Simulation summary

Task: estimate the DFT (r2SCAN) result for the NiSi2Tb3(100) surface [Pnma] (Si-terminated, with Tb beneath).
Answer: vacuum work function 3.46 eV

Task: estimate the DFT (r2SCAN) result for the Ca2Ir3O8(0001) surface [R-3m] (Ca-terminated, with 3 O beneath).
Answer: vacuum work function 2.66 eV